Computed values

Crystal  Symmetry  Case  Method  Remark  Defect formation energy [eV]
In<sub>4</sub>Ga<sub>3</sub>As<sub>4</sub>Sb<sub>3</sub>  Cm  neutral indium vacancy (next to 3 As and 1 Sb), supercell size: 42 atoms, reference: pure elements  GGA-PBEsol  doubtful  1.19
Hf<sub>3</sub>S<sub>2</sub>Se<sub>3</sub>Te  Cm  neutral tellurium self-interstitial, supercell size: 27 atoms, reference: pure elements  r²SCAN+D3(BJ)  -  2.63
Sr<sub>2</sub>Fe<sub>3</sub>O<sub>3</sub>S<sub>2</sub>  Pbam  neutral strontium vacancy, supercell size: 40 atoms, reference: pure elements  GGA-PBEsol  -  3.97
L11 PdAg  R-3m  neutral Ag-on-Pd antisite, 32-atom cell, Pd-rich  GGA-PBEsol  -  0.14
FeNi<sub>2</sub>GeO<sub>6</sub>  R3  neutral iron vacancy, supercell size: 40 atoms, reference: pure elements  r²SCAN  -  4.70
Ti<sub>3</sub>GeO<sub>8</sub>  P-4m2  neutral germanium vacancy, supercell size: 48 atoms, reference: pure elements  GGA-PBEsol  -  11.41
Ti<sub>4</sub>Fe<sub>3</sub>Pd  P4/mmm  neutral iron vacancy (site 3 of 3), supercell size: 32 atoms, reference: pure elements  r²SCAN  doubtful  1.35
TaAgS<sub>2</sub>  P6<sub>3</sub>/mmc  neutral silver vacancy, supercell size: 32 atoms, reference: pure elements  r²SCAN  -  -0.01
PuWC<sub>2</sub>  Pnma  neutral plutonium vacancy, supercell size: 32 atoms, reference: pure elements  DFT-LDA  doubtful: it includes the strain energy of another functional's geometry  6.21
Y<sub>6</sub>RhTe<sub>2</sub>  P31m  neutral tellurium self-interstitial, supercell size: 27 atoms, reference: pure elements  r²SCAN  -  -0.35
Mg<sub>2</sub>PbF<sub>6</sub>  P-31m  neutral magnesium self-interstitial, supercell size: 27 atoms, reference: pure elements  WC  doubtful: it includes the strain energy of another functional's geometry  0.98
Pb<sub>2</sub>SnBr<sub>6</sub>  R-3m  neutral lead-on-bromine antisite defect (site 2 of 3), supercell size: 36 atoms, reference: pure elements  HSE  doubtful: it includes the strain energy of another functional's geometry  3.71
Rb<sub>2</sub>Mn<sub>3</sub>S<sub>4</sub>  C2/m  neutral rubidium self-interstitial, supercell size: 36 atoms, reference: pure elements  r²SCAN  not the ground state; doubtful: it includes the strain energy of another functional's geometry  1.90
Nb<sub>5</sub>W<sub>3</sub>  P4/mmm  neutral niobium vacancy (site 1 of 3), 32-site supercell, μ_Nb at the Nb-rich limit  r²SCAN+SOC  doubtful: it includes the strain energy of another functional's geometry  5.04
Co<sub>3</sub>PtCu<sub>4</sub>  P2/m  neutral copper-on-platinum antisite defect, supercell size: 32 atoms, reference: pure elements  r²SCAN+rVV10  -  0.37
Ag<sub>7</sub>Cu  P4/mmm  neutral boron at an interstitial site, 32-site supercell, μ_Cu at the Cu-rich limit  SG4  doubtful: it includes the strain energy of another functional's geometry  1.24